DFT results

Nb2TiVS5O3 [Cm]
functional: AM05
remark: doubtful: it includes the strain energy of another functional's geometry
mixing energy relative to Nb2TiVO8 and Nb2TiVS8 in the Cmmm structure: 96.45 meV per atom